DFT results

According to LDA, HgTe [F-43m] has a longitudinal sound speed in the polycrystalline material of 2.866 km s⁻¹, a transverse acoustic velocity vT in polycrystalline form of 1.348 km s⁻¹ and a θD^el of 140.4 K. In the lab, HgTe (F-43m) shows a longitudinal speed of sound of 2.76 km/s (298 K) and a Debye temperature of 147 K.